First-principles data

Task: estimate the r2SCAN+D3(BJ) result for Zr2TiSe4S2 (C2/m).
Answer: theoretical smallest direct gap 0.440 eV

In the lab, CaO (NaCl structure, Fm-3m) at ambient pressure shows a smallest direct gap of 6.88 eV (2 K, at X).
Q: What does CAM-B3LYP give for calcium oxide (CaO) (at 8 gigapascals)?
A: The theoretical smallest direct gap is 8.987 eV.